Computed values

HfCoSi [Pnma] / r²SCAN / formation enthalpy: -0.80 eV per atom
Sc3PbB [Pm-3m] / r²SCAN / formation enthalpy: -0.63 eV per atom
KCoC4O4 [R3] / r²SCAN+rVV10 / formation enthalpy: -0.84 eV per atom
K4SeS [R-3m] / r²SCAN / formation enthalpy: -1.28 eV per atom
ScTi2VC4 [R-3m] / r²SCAN / formation enthalpy: -0.73 eV per atom
ZrPt3 [I4/mmm] / r²SCAN / formation enthalpy: -1.04 eV per atom [measured: ZrPt3 (P63/mmc): formation enthalpy = -552 kJ/mol (298 K)]
Mn3RuN [Pm-3m] / r²SCAN / formation enthalpy: -0.31 eV per atom
CaO2 [Pa-3] / r²SCAN / formation enthalpy: -2.09 eV per atom [measured: CaO2 (I4/mmm): formation enthalpy = -652.7 kJ/mol (298 K)]
In2Al2Si3O10 [Fdd2] / r²SCAN / formation enthalpy: -2.71 eV per atom
HfAs2O7 [R-3] / r²SCAN / formation enthalpy: -2.05 eV per atom
Cs2AgBAs2 [C2/m] / r²SCAN / formation enthalpy: -0.26 eV per atom
BaHfCl6 [R-3] / r²SCAN+rVV10 / formation enthalpy: -2.47 eV per atom
AcAgPo2 [P2_1/c] / r²SCAN / formation enthalpy: -1.02 eV per atom
Cu4TiS4 [I-42m] / r²SCAN / formation enthalpy: -0.73 eV per atom
Ba2PdTe4 [Immm] / r²SCAN+rVV10 / formation enthalpy: -1.21 eV per atom
Li3TlSi [R3m] / r²SCAN / formation enthalpy: -0.17 eV per atom